Calculated properties

At the rVV10 level, WTa2S5Te in No. 156 shows a lowest zone-center optical phonon frequency (negative if imaginary) of 18.41 1/cm.

At the HSE level, LiNi2Sb in No. 225 shows a lowest zone-center optical phonon frequency (negative if imaginary) of 138.1 1/cm.

At the HSE level, alpha-quartz SiO2 in P3221 (+4.5% shear strain between [1-100] and [0001]) shows a lowest zone-center optical phonon frequency (negative if imaginary) of 101.3 1/cm.

According to rVV10, beta-indium(II) selenide in No. 194 (uniaxial strain ∥ [1-100]: +2%) has a lowest zone-center optical phonon frequency (negative if imaginary) of 15.13 1/cm.

At the PBEsol+D3(BJ)-ATM level, MgRh2In in No. 225 shows a lowest zone-center optical phonon frequency (negative if imaginary) of 177.4 1/cm.

At the GGA-PBEsol level, MgHgS2 in No. 12 shows a lowest zone-center optical phonon frequency (negative if imaginary) of 26.53 1/cm, an average high-frequency dielectric constant of 6.768 and a static refractive index n(0) averaged over directions of 2.602.

At the SG4 level, D022 VNi3 in No. 139 (under +3.38% shear between [100] and [001]) shows a lowest zone-center optical phonon frequency (negative if imaginary) of 207.8 1/cm.

According to MACE-MPA-0 (machine-learned potential), MgMn2Zn4O7 in No. 160 (remark: not the ground state) has a lowest zone-center optical phonon frequency (negative if imaginary) of 36.23 1/cm.

At the PET-OMAD-S (machine-learned potential) level, Cs2PtCl2Br2 in No. 25 shows a lowest zone-center optical phonon frequency (negative if imaginary) of 49.83 1/cm.

At the GGA-PBEsol level, Nb4Rh4Ga2BiSb in I-4 (on the lattice of Nb4Co4Ga2BiSb) shows a lowest zone-center optical phonon frequency (negative if imaginary) of 110.9 1/cm.

According to r²SCAN, Ta2Se3 in No. 11 (biaxial ε∥ = -3%, (010) plane) has a lowest zone-center optical phonon frequency (negative if imaginary) of 72.47 1/cm.

According to HSE, Cu2HfP2 in P-3m1 (at 8 GPa) has a lowest zone-center optical phonon frequency (negative if imaginary) of 124.0 1/cm.

According to GGA-PBEsol, Li2YO6I in No. 148 (at p = 16 GPa) has a lowest zone-center optical phonon frequency (negative if imaginary) of 166.9 1/cm, an average high-frequency dielectric constant of 3.749, a static refractive index n(0) averaged over directions of 1.936 and a ne − no of 0.025.

According to HSE, ScHf5 in No. 189 has a lowest zone-center optical phonon frequency (negative if imaginary) of 75.86 1/cm.

According to r²SCAN, RuIn3 in No. 136 (biaxial ε∥ = +1%, (110) plane) has a lowest zone-center optical phonon frequency (negative if imaginary) of 47.02 1/cm.

According to r²SCAN, BaPb3Te4 in No. 65 has a lowest zone-center optical phonon frequency (negative if imaginary) of -35.18 1/cm, an average high-frequency dielectric constant of 14.34 and a static refractive index n(0) averaged over directions of 3.787.

At the r²SCAN level, GeCu2O4 in No. 15 (uniaxially strained by +2.4% along [100], zero transverse strain) shows a lowest zone-center optical phonon frequency (negative if imaginary) of 111.5 1/cm.

At the GGA-PBEsol level, Ga3Al4P7 in No. 160 shows a lowest zone-center optical phonon frequency (negative if imaginary) of 46.29 1/cm, a mean κ_lat (T = 300 K) of 39.11 W m⁻¹ K⁻¹, a κL (⊥ c, 300 K) of 46.07 W m⁻¹ K⁻¹, a κph ∥ c at room temperature of 25.19 W m⁻¹ K⁻¹ and a direction-averaged lattice contribution to the thermal conductivity at room temperature with every element isotopically pure of 40.04 W m⁻¹ K⁻¹.

At the GGA-PBEsol level, Li4CuNBrCl in No. 44 (biaxial ε∥ = +0.5%, (010) plane) shows a lowest zone-center optical phonon frequency (negative if imaginary) of 88.06 1/cm.

According to PET-OMAD-S (machine-learned potential), 4H hexagonal metallic silver has a lowest zone-center optical phonon frequency (negative if imaginary) of 59.03 1/cm.

According to GGA-PBEsol, GdCuMnGe2 in I-4m2 (-3.6% biaxial strain in the (100) plane) has a lowest zone-center optical phonon frequency (negative if imaginary) of 102.3 1/cm.

According to MACE-MPA-0 (machine-learned potential), TlScF6 in R-3 (at 5 GPa) has a lowest zone-center optical phonon frequency (negative if imaginary) of 74.28 1/cm.

At the r²SCAN level, Ba2CoZnN in No. 123 shows a lowest zone-center optical phonon frequency (negative if imaginary) of 42.00 1/cm.

At the BEEF-vdW level, TiOsIn2 in F-43m shows a lowest zone-center optical phonon frequency (negative if imaginary) of 76.80 1/cm.

At the r²SCAN level, LaYSc2Au4Al4 in No. 12 shows a lowest zone-center optical phonon frequency (negative if imaginary) of 61.82 1/cm.

At the r2SCAN+D3(BJ) level, TiW3S5Te3 in No. 156 shows a lowest zone-center optical phonon frequency (negative if imaginary) of 16.10 1/cm.

According to SevenNet-l3i5 (machine-learned potential), TiNbMoPt in No. 216 (in the unit cell of TiNbMoCo) has a lowest zone-center optical phonon frequency (negative if imaginary) of 116.0 1/cm.

At the r2SCAN+D3(BJ) level, In4SeS3 in No. 8 (biaxial ε∥ = -0.5%, (100) plane) shows a lowest zone-center optical phonon frequency (negative if imaginary) of 45.75 1/cm.

According to GGA-PBEsol, MgSn2S2Se in No. 139 has a lowest zone-center optical phonon frequency (negative if imaginary) of 30.61 1/cm, a strong optical absorption onset E_onset at 10 μm⁻¹ of 1.290 eV, a reflectivity R(λ = 589 nm) of 48.96 %, a real refractive index (589 nm) of 4.766, an optical constant k at λ = 589 nm of 2.026 and a real refractive index (193 nm) of 1.502.

At the HSE level, TlSbF4 in No. 5 ((001) biaxial strain, ε∥ = +2%, ε⊥ = 0) shows a lowest zone-center optical phonon frequency (negative if imaginary) of 35.33 1/cm.

At the MACE-MPA-0 (machine-learned potential) level, Ca3Ga2O6 in I4/mmm shows a lowest zone-center optical phonon frequency (negative if imaginary) of 70.25 1/cm.

According to GFN1-xTB (tight binding), Ti3HfC2N2 in No. 65 has a lowest zone-center optical phonon frequency (negative if imaginary) of 63.76 1/cm.